Simulation summary

formula & symmetry & case & functional & remark & result \\
\hline
ScTi4AlN2 & P-6m2 & - & MACE-MPA-0 (machine-learned potential) & - & lowest ω$_{opt}$(Γ) (< 0 if imaginary) 59.84 cm-1 \\
β-Sn & - & pressure: 3 GPa & r²SCAN & - & (ρλ)_ab 8.150 10⁻¹⁶ Ω m²; product of resistivity and electron mean free path along the c direction 9.108 10⁻¹⁶ Ω m² \\
Hf$_{2}$ZnMgO$_{6}$ & #146 & - & MACE-MPA-0 (machine-learned potential) & - & heat of formation -3.05 eV atom⁻¹ \\
CuGaCl4 & P2/m & - & PET-OMAD-S+D3(BJ) (machine-learned potential) & - & lowest ω$_{opt}$(Γ) (< 0 if imaginary) -33.32 cm-1 \\
MnBaSe$_{2}$O$_{7}$ & #40 & - & PBE+U & - & heat of formation -1.79 eV atom⁻¹ \\
ordered In$_{0.75}$Ga$_{0.25}$Sb & #38 & - & PET-OMat-S (machine-learned potential) & - & volume 34.9 Å^3/atom \\
SnZrPb$_{2}$O$_{6}$ & #123 & pressure: 4 GPa & r²SCAN & - & volume 13.7 Å^3/atom \\
AlGa$_{2}$Sc$_{3}$N$_{6}$ & #8 & -0.8% isotropic strain within the (100) plane & GGA-PBEsol & - & CBM effective mass 0.32 m₀ \\
Al$_{2}$InGaSe$_{6}$ & P$\bar{3}$m1 & - & PET-MAD-S 1.6 (machine-learned potential) & - & volume 24.4 Å^3/atom \\
VTa$_{2}$C$_{3}$ & #12 & Immm atomic arrangement & LDA & - & density of states within about 0.4 eV of the Fermi energy 0.455 states/eV per atom \\
ordered Ge$_{0.5}$Si$_{2.5}$N$_{4}$ & #6 & (010) plane strained biaxially by +2.4%, remaining dimensions unchanged & GFN1-xTB (tight binding) & - & direction-averaged hole mass m$_{h}$ (harmonic mean) 1.967 m₀; strain energy 17.58 meV per atom; direction-averaged in-plane stress σ$_{ip}$ (positive for tension) 9.622 GPa \\
NaAgHgO2 & I4mm & at 2.5 GPa & GGA-PBEsol & - & unit cell dimension a 3.326 Å; cell parameter along the c axis 13.32 Å; ρ$_{calc}$ 8.189 g/cc; mean NN distance 2.137 Å; relative volume change -3.494 % \\
ordered Sn$_{0.2}$Si$_{0.8}$C & #156 & - & r²SCAN & - & heat of formation -0.02 eV atom⁻¹ \\
Rb4CuPBr3 & P-6m2 & - & RPBE & without LO-TO splitting & highest optical phonon frequency at Γ 474 cm-1 \\
AgAl & R-3m & - & GGA-PBEsol & - & unit cell dimension a 2.920 Å; cell parameter along the c axis 13.18 Å; ρ$_{calc}$ 6.903 g/cc; mean NN distance 2.769 Å; minimum first-shell coordination distance d$_{min}$ of Ag 2.769 Å; maximum first-shell Ag–neighbour separation r$_{max}$ 2.920 Å \\
Pd3Pt5 & I4/mmm & on the lattice of Ni5Pd3 & LDA & - & computed band gap E$_{g}$ 0.00 eV \\
CuLi$_{2}$ClBr$_{2}$ & #156 & - & GGA-PBE & - & computed band gap E$_{g}$ 1.80 eV \\
cobalt pentlandite (Co$_{9}$S$_{8}$) & - & -2% [001] uniaxial strain & LAK & - & density of states within about 0.4 eV of the Fermi energy 0.423 states/eV per atom \\
HfN & #194 & +2.4% [0001] uniaxial strain, lateral dimensions fixed & GGA-PBE & - & density of states within about 0.2 eV of the Fermi energy 0.288 states/eV per atom; strain energy 10.95 meV per atom; tension-positive uniaxial stress 12.30 GPa \\
In$_2$GaAlAs$_3$P & #8 & (001) biaxial strain, ε = +1.2% & GGA-PBEsol & - & maximum first-shell P–neighbour separation r$_{max}$ 2.558 Å; strain perpendicular to the (001) plane -1.024 % \\
ordered WS$_{0.25}$Se$_{1.75}$ & #156 & -3% [11-20] uniaxial strain & PBE+D3(BJ) & - & volume 19.1 Å^3/atom \\
AgYGe & #189 & - & GGA-PBEsol & doubtful: the k-mesh, or the interpolation on it, may be too coarse & density of states within about 0.2 eV of the Fermi energy 0.144 states/eV per atom \\
ordered Sc$_{0.875}$In$_{0.125}$N & #12 & - & GGA-PBE & - & direction-averaged hole mass m$_{h}$ (harmonic mean) 0.413 m₀ \\
Al$_{2}$Ti$_{5}$C$_{3}$ MAX phase & - & +0.5% [0001] uniaxial strain & GGA-PBE & - & computed band gap E$_{g}$ 0.00 eV \\